First-principles data

Compound  Symmetry  Case  Functional  Result
RhCuSi  Pnma  spin-orbit: if heavy  r2SCAN  r2SCAN electron-phonon resistivity at 300 K in the lowest-resistivity direction, including any SOC correction 20.23 μΩ-cm; resistivity along the most resistive direction divided by that along the least resistive (r²SCAN, any spin-orbit correction included) 1.43; ρ$_{ph}$(77 K) from Ziman's formula (r2SCAN, with any SOC correction) 3.81 μΩ-cm; r2SCAN phonon-limited temperature coefficient of resistivity α at 300 K with any correction for spin-orbit coupling 0.363 % per K; Drude relaxation time at 300 K (r2SCAN, with any spin-orbit correction) 8.7 fs; bare plasma frequency from the r2SCAN functional, after any correction for spin-orbit effects 4.95 eV
Sr$_{6}$Ca$_{2}$YO$_{9}$  R$\bar{3}$  -  r2SCAN  r2SCAN electron-phonon resistivity at 300 K in the lowest-resistivity direction, including any SOC correction 32.52 μΩ-cm
Sc$_{3}$ZrN$_{4}$  Cmmm  spin-orbit: if heavy  r2SCAN  r2SCAN electron-phonon resistivity at 300 K in the lowest-resistivity direction, including any SOC correction 11.13 μΩ-cm; resistivity along the most resistive direction divided by that along the least resistive (r²SCAN, any spin-orbit correction included) 1.01; phonon-limited electrical resistivity at 77 K from the Ziman formula 0.39 μΩ-cm; r2SCAN phonon-limited temperature coefficient of resistivity α at 300 K with any correction for spin-orbit coupling 0.524 % per K; Drude relaxation time at 300 K (r2SCAN, with any spin-orbit correction) 17.1 fs; bare plasma frequency from the r2SCAN functional, after any correction for spin-orbit effects 5.07 eV
LiTi3N4  C2/m  spin-orbit: if heavy  r2SCAN  r2SCAN electron-phonon resistivity at 300 K in the lowest-resistivity direction, including any SOC correction 26.38 μΩ-cm; resistivity along the most resistive direction divided by that along the least resistive (r²SCAN, any spin-orbit correction included) 1.39; ρ$_{ph}$(77 K) from Ziman's formula (r2SCAN, with any SOC correction) 1.87 μΩ-cm; temperature coefficient of the phonon-limited resistivity at 300 K 0.473 % per K; Drude relaxation time at 300 K (r2SCAN, with any spin-orbit correction) 10.8 fs; bare plasma frequency from the r2SCAN functional, after any correction for spin-orbit effects 3.87 eV
orthorhombic chromium monoboride  -  spin-orbit: if heavy  r2SCAN  r2SCAN electron-phonon resistivity at 300 K in the lowest-resistivity direction, including any SOC correction 9.83 μΩ-cm; resistivity along the most resistive direction divided by that along the least resistive (r²SCAN, any spin-orbit correction included) 2.22; ρ$_{ph}$(77 K) from Ziman's formula (r2SCAN, with any SOC correction) 0.66 μΩ-cm; r2SCAN phonon-limited temperature coefficient of resistivity α at 300 K with any correction for spin-orbit coupling 0.457 % per K; Drude relaxation time at 300 K (r2SCAN, with any spin-orbit correction) 12.2 fs; bare plasma frequency from the r2SCAN functional, after any correction for spin-orbit effects 5.45 eV
Ti$_{2}$AlC  P6$_{3}$/mmc  -  r2SCAN  r2SCAN electron-phonon resistivity at 300 K in the lowest-resistivity direction, including any SOC correction 11.70 μΩ-cm
In$_{3}$Se$_{4}$  R$\bar{3}$m  spin-orbit: if heavy  r2SCAN  r2SCAN electron-phonon resistivity at 300 K in the lowest-resistivity direction, including any SOC correction 70.21 μΩ-cm; resistivity along the most resistive direction divided by that along the least resistive (r²SCAN, any spin-orbit correction included) 7.51; ρ$_{ph}$(77 K) from Ziman's formula (r2SCAN, with any SOC correction) 22.45 μΩ-cm; r2SCAN phonon-limited temperature coefficient of resistivity α at 300 K with any correction for spin-orbit coupling 0.340 % per K; electron mean free time in the Drude model at 300 K 4.5 fs; Drude plasma frequency calculated with r2SCAN 3.31 eV
oP10-chromium tetraboride  -  -  r2SCAN  r2SCAN electron-phonon resistivity at 300 K in the lowest-resistivity direction, including any SOC correction 10.91 μΩ-cm
Nb5SeS4  P-6m2  spin-orbit: if heavy  r2SCAN  r2SCAN electron-phonon resistivity at 300 K in the lowest-resistivity direction, including any SOC correction 21.62 μΩ-cm; resistivity along the most resistive direction divided by that along the least resistive (r²SCAN, any spin-orbit correction included) 1.43; ρ$_{ph}$(77 K) from Ziman's formula (r2SCAN, with any SOC correction) 3.45 μΩ-cm; r2SCAN phonon-limited temperature coefficient of resistivity α at 300 K with any correction for spin-orbit coupling 0.381 % per K; Drude relaxation time at 300 K (r2SCAN, with any spin-orbit correction) 6.4 fs; bare plasma frequency from the r2SCAN functional, after any correction for spin-orbit effects 5.32 eV
ε-Ti2N  P42/mnm  spin-orbit: if heavy  r2SCAN  r2SCAN electron-phonon resistivity at 300 K in the lowest-resistivity direction, including any SOC correction 13.01 μΩ-cm; resistivity along the most resistive direction divided by that along the least resistive (r²SCAN, any spin-orbit correction included) 2.91; ρ$_{ph}$(77 K) from Ziman's formula (r2SCAN, with any SOC correction) 1.48 μΩ-cm; r2SCAN phonon-limited temperature coefficient of resistivity α at 300 K with any correction for spin-orbit coupling 0.451 % per K; Drude relaxation time at 300 K (r2SCAN, with any spin-orbit correction) 13.6 fs; bare plasma frequency from the r2SCAN functional, after any correction for spin-orbit effects 3.94 eV
Ni$_{3}$ZnAl$_{2}$  P4/mmm  spin-orbit: if heavy  r2SCAN  r2SCAN electron-phonon resistivity at 300 K in the lowest-resistivity direction, including any SOC correction 7.06 μΩ-cm; resistivity along the most resistive direction divided by that along the least resistive (r²SCAN, any spin-orbit correction included) 1.02; phonon-limited electrical resistivity at 77 K from the Ziman formula 1.09 μΩ-cm; r2SCAN phonon-limited temperature coefficient of resistivity α at 300 K with any correction for spin-orbit coupling 0.367 % per K; Drude relaxation time at 300 K (r2SCAN, with any spin-orbit correction) 16.1 fs; bare plasma frequency from the r2SCAN functional, after any correction for spin-orbit effects 6.54 eV
β1-Cu3Al  Fm-3m  -  r2SCAN  r2SCAN electron-phonon resistivity at 300 K in the lowest-resistivity direction, including any SOC correction 4.42 μΩ-cm
Ti$_{3}$C$_{2}$S  P6$_{3}$/mmc  spin-orbit: if heavy  r2SCAN  r2SCAN electron-phonon resistivity at 300 K in the lowest-resistivity direction, including any SOC correction 19.16 μΩ-cm; resistivity along the most resistive direction divided by that along the least resistive (r²SCAN, any spin-orbit correction included) 1.40; phonon-limited electrical resistivity at 77 K from the Ziman formula 1.02 μΩ-cm; r2SCAN phonon-limited temperature coefficient of resistivity α at 300 K with any correction for spin-orbit coupling 0.486 % per K; Drude relaxation time at 300 K (r2SCAN, with any spin-orbit correction) 37.3 fs; bare plasma frequency from the r2SCAN functional, after any correction for spin-orbit effects 2.49 eV
Mg$_{2}$N  R$\bar{3}$m  spin-orbit: if heavy  r2SCAN  r2SCAN electron-phonon resistivity at 300 K in the lowest-resistivity direction, including any SOC correction 21.86 μΩ-cm; resistivity along the most resistive direction divided by that along the least resistive (r²SCAN, any spin-orbit correction included) 1.38; ρ$_{ph}$(77 K) from Ziman's formula (r2SCAN, with any SOC correction) 2.60 μΩ-cm; r2SCAN phonon-limited temperature coefficient of resistivity α at 300 K with any correction for spin-orbit coupling 0.404 % per K; electron mean free time in the Drude model at 300 K 11.1 fs; Drude plasma frequency calculated with r2SCAN 4.29 eV
Ca$_{2}$NiCuH$_{6}$  Fm$\bar{3}$m  spin-orbit: if heavy  r2SCAN  r2SCAN electron-phonon resistivity at 300 K in the lowest-resistivity direction, including any SOC correction 6.42 μΩ-cm; resistivity along the most resistive direction divided by that along the least resistive (r²SCAN, any spin-orbit correction included) 1.00; ρ$_{ph}$(77 K) from Ziman's formula (r2SCAN, with any SOC correction) 0.37 μΩ-cm; temperature coefficient of the phonon-limited resistivity at 300 K 0.713 % per K; Drude relaxation time at 300 K (r2SCAN, with any spin-orbit correction) 39.4 fs; bare plasma frequency from the r2SCAN functional, after any correction for spin-orbit effects 4.40 eV
ScTi2B6  R-3m  spin-orbit: if heavy  r2SCAN  r2SCAN electron-phonon resistivity at 300 K in the lowest-resistivity direction, including any SOC correction 6.80 μΩ-cm; resistivity along the most resistive direction divided by that along the least resistive (r²SCAN, any spin-orbit correction included) 1.17; ρ$_{ph}$(77 K) from Ziman's formula (r2SCAN, with any SOC correction) 0.19 μΩ-cm; r2SCAN phonon-limited temperature coefficient of resistivity α at 300 K with any correction for spin-orbit coupling 0.543 % per K; Drude relaxation time at 300 K (r2SCAN, with any spin-orbit correction) 27.1 fs; bare plasma frequency from the r2SCAN functional, after any correction for spin-orbit effects 5.02 eV
YZr$_{5}$N$_{4}$  C2/m  -  r2SCAN  r2SCAN electron-phonon resistivity at 300 K in the lowest-resistivity direction, including any SOC correction 29.33 μΩ-cm
Sr3N  R-3c  spin-orbit: if heavy  r2SCAN  r2SCAN electron-phonon resistivity at 300 K in the lowest-resistivity direction, including any SOC correction 12.26 μΩ-cm; resistivity along the most resistive direction divided by that along the least resistive (r²SCAN, any spin-orbit correction included) 2.40; phonon-limited electrical resistivity at 77 K from the Ziman formula 3.83 μΩ-cm; r2SCAN phonon-limited temperature coefficient of resistivity α at 300 K with any correction for spin-orbit coupling 0.359 % per K; Drude relaxation time at 300 K (r2SCAN, with any spin-orbit correction) 30.8 fs; bare plasma frequency from the r2SCAN functional, after any correction for spin-orbit effects 2.82 eV
Li3Pd4Al  Im-3m  spin-orbit: if heavy  r2SCAN  r2SCAN electron-phonon resistivity at 300 K in the lowest-resistivity direction, including any SOC correction 6.18 μΩ-cm; resistivity along the most resistive direction divided by that along the least resistive (r²SCAN, any spin-orbit correction included) 1.00; ρ$_{ph}$(77 K) from Ziman's formula (r2SCAN, with any SOC correction) 1.00 μΩ-cm; r2SCAN phonon-limited temperature coefficient of resistivity α at 300 K with any correction for spin-orbit coupling 0.374 % per K; Drude relaxation time at 300 K (r2SCAN, with any spin-orbit correction) 21.5 fs; bare plasma frequency from the r2SCAN functional, after any correction for spin-orbit effects 6.07 eV
YZr$_{3}$B$_{8}$  P6/mmm  spin-orbit: if heavy  r2SCAN  r2SCAN electron-phonon resistivity at 300 K in the lowest-resistivity direction, including any SOC correction 9.30 μΩ-cm; resistivity along the most resistive direction divided by that along the least resistive (r²SCAN, any spin-orbit correction included) 1.41; phonon-limited electrical resistivity at 77 K from the Ziman formula 0.53 μΩ-cm; r2SCAN phonon-limited temperature coefficient of resistivity α at 300 K with any correction for spin-orbit coupling 0.506 % per K; Drude relaxation time at 300 K (r2SCAN, with any spin-orbit correction) 28.8 fs; bare plasma frequency from the r2SCAN functional, after any correction for spin-orbit effects 4.06 eV
TiMo$_{2}$C$_{3}$  P$\bar{6}$m2  -  r2SCAN  r2SCAN electron-phonon resistivity at 300 K in the lowest-resistivity direction, including any SOC correction 20.99 μΩ-cm
LiCaMg$_{4}$Pd  Cmcm  spin-orbit: if heavy  r2SCAN  r2SCAN electron-phonon resistivity at 300 K in the lowest-resistivity direction, including any SOC correction 12.00 μΩ-cm; resistivity along the most resistive direction divided by that along the least resistive (r²SCAN, any spin-orbit correction included) 1.43; ρ$_{ph}$(77 K) from Ziman's formula (r2SCAN, with any SOC correction) 1.99 μΩ-cm; r2SCAN phonon-limited temperature coefficient of resistivity α at 300 K with any correction for spin-orbit coupling 0.369 % per K; Drude relaxation time at 300 K (r2SCAN, with any spin-orbit correction) 15.6 fs; bare plasma frequency from the r2SCAN functional, after any correction for spin-orbit effects 4.82 eV
Nb2In11S4  P-3m1  spin-orbit: if heavy  r2SCAN  r2SCAN electron-phonon resistivity at 300 K in the lowest-resistivity direction, including any SOC correction 27.80 μΩ-cm; resistivity along the most resistive direction divided by that along the least resistive (r²SCAN, any spin-orbit correction included) 15.29; ρ$_{ph}$(77 K) from Ziman's formula (r2SCAN, with any SOC correction) 8.90 μΩ-cm; r2SCAN phonon-limited temperature coefficient of resistivity α at 300 K with any correction for spin-orbit coupling 0.345 % per K; Drude relaxation time at 300 K (r2SCAN, with any spin-orbit correction) 4.3 fs; bare plasma frequency from the r2SCAN functional, after any correction for spin-orbit effects 5.32 eV
Ti$_{2}$CH$_{2}$  P$\bar{3}$m1  spin-orbit: if heavy  r2SCAN  r2SCAN electron-phonon resistivity at 300 K in the lowest-resistivity direction, including any SOC correction 8.00 μΩ-cm; resistivity along the most resistive direction divided by that along the least resistive (r²SCAN, any spin-orbit correction included) 1.01; phonon-limited electrical resistivity at 77 K from the Ziman formula 0.35 μΩ-cm; r2SCAN phonon-limited temperature coefficient of resistivity α at 300 K with any correction for spin-orbit coupling 0.515 % per K; Drude relaxation time at 300 K (r2SCAN, with any spin-orbit correction) 41.8 fs; bare plasma frequency from the r2SCAN functional, after any correction for spin-orbit effects 3.82 eV
Ti$_{3}$GaO  Cmcm  -  r2SCAN  r2SCAN electron-phonon resistivity at 300 K in the lowest-resistivity direction, including any SOC correction 27.02 μΩ-cm
YCu$_{2}$Si$_{2}$  I4/mmm  spin-orbit: if heavy  r2SCAN  r2SCAN electron-phonon resistivity at 300 K in the lowest-resistivity direction, including any SOC correction 9.27 μΩ-cm; resistivity along the most resistive direction divided by that along the least resistive (r²SCAN, any spin-orbit correction included) 1.07; ρ$_{ph}$(77 K) from Ziman's formula (r2SCAN, with any SOC correction) 1.22 μΩ-cm; r2SCAN phonon-limited temperature coefficient of resistivity α at 300 K with any correction for spin-orbit coupling 0.388 % per K; Drude relaxation time at 300 K (r2SCAN, with any spin-orbit correction) 19.4 fs; bare plasma frequency from the r2SCAN functional, after any correction for spin-orbit effects 5.10 eV
ScTiN2  R-3m  spin-orbit: if heavy  r2SCAN  r2SCAN electron-phonon resistivity at 300 K in the lowest-resistivity direction, including any SOC correction 14.61 μΩ-cm; resistivity along the most resistive direction divided by that along the least resistive (r²SCAN, any spin-orbit correction included) 1.07; phonon-limited electrical resistivity at 77 K from the Ziman formula 0.74 μΩ-cm; r2SCAN phonon-limited temperature coefficient of resistivity α at 300 K with any correction for spin-orbit coupling 0.489 % per K; Drude relaxation time at 300 K (r2SCAN, with any spin-orbit correction) 9.7 fs; bare plasma frequency from the r2SCAN functional, after any correction for spin-orbit effects 5.74 eV
Na7ScSe2  R-3m  spin-orbit: if heavy  r2SCAN  r2SCAN electron-phonon resistivity at 300 K in the lowest-resistivity direction, including any SOC correction 6.92 μΩ-cm; resistivity along the most resistive direction divided by that along the least resistive (r²SCAN, any spin-orbit correction included) 29.89; ρ$_{ph}$(77 K) from Ziman's formula (r2SCAN, with any SOC correction) 1.89 μΩ-cm; r2SCAN phonon-limited temperature coefficient of resistivity α at 300 K with any correction for spin-orbit coupling 0.351 % per K; Drude relaxation time at 300 K (r2SCAN, with any spin-orbit correction) 33.8 fs; bare plasma frequency from the r2SCAN functional, after any correction for spin-orbit effects 3.77 eV
Mg$_{2}$BC  P6$_{3}$/mmc  spin-orbit: if heavy  r2SCAN  r2SCAN electron-phonon resistivity at 300 K in the lowest-resistivity direction, including any SOC correction 8.85 μΩ-cm; resistivity along the most resistive direction divided by that along the least resistive (r²SCAN, any spin-orbit correction included) 1.51; ρ$_{ph}$(77 K) from Ziman's formula (r2SCAN, with any SOC correction) 0.93 μΩ-cm; r2SCAN phonon-limited temperature coefficient of resistivity α at 300 K with any correction for spin-orbit coupling 0.456 % per K; Drude relaxation time at 300 K (r2SCAN, with any spin-orbit correction) 7.5 fs; bare plasma frequency from the r2SCAN functional, after any correction for spin-orbit effects 8.11 eV
Y$_{2}$NiRh  Fm$\bar{3}$m  spin-orbit: if heavy  r2SCAN  r2SCAN electron-phonon resistivity at 300 K in the lowest-resistivity direction, including any SOC correction 7.84 μΩ-cm; resistivity along the most resistive direction divided by that along the least resistive (r²SCAN, any spin-orbit correction included) 1.00; ρ$_{ph}$(77 K) from Ziman's formula (r2SCAN, with any SOC correction) 1.54 μΩ-cm; r2SCAN phonon-limited temperature coefficient of resistivity α at 300 K with any correction for spin-orbit coupling 0.347 % per K; Drude relaxation time at 300 K (r2SCAN, with any spin-orbit correction) 19.3 fs; bare plasma frequency from the r2SCAN functional, after any correction for spin-orbit effects 5.69 eV
ScZrPd$_{6}$  Fm$\bar{3}$m  spin-orbit: if heavy  r2SCAN  r2SCAN electron-phonon resistivity at 300 K in the lowest-resistivity direction, including any SOC correction 5.59 μΩ-cm; resistivity along the most resistive direction divided by that along the least resistive (r²SCAN, any spin-orbit correction included) 1.00; ρ$_{ph}$(77 K) from Ziman's formula (r2SCAN, with any SOC correction) 0.79 μΩ-cm; r2SCAN phonon-limited temperature coefficient of resistivity α at 300 K with any correction for spin-orbit coupling 0.366 % per K; electron mean free time in the Drude model at 300 K 54.4 fs; Drude plasma frequency calculated with r2SCAN 4.01 eV
PdBe$_{4}$Al  F$\bar{4}$3m  spin-orbit: if heavy  r2SCAN  r2SCAN electron-phonon resistivity at 300 K in the lowest-resistivity direction, including any SOC correction 9.61 μΩ-cm; resistivity along the most resistive direction divided by that along the least resistive (r²SCAN, any spin-orbit correction included) 1.00; ρ$_{ph}$(77 K) from Ziman's formula (r2SCAN, with any SOC correction) 0.70 μΩ-cm; temperature coefficient of the phonon-limited resistivity at 300 K 0.488 % per K; Drude relaxation time at 300 K (r2SCAN, with any spin-orbit correction) 16.8 fs; bare plasma frequency from the r2SCAN functional, after any correction for spin-orbit effects 5.51 eV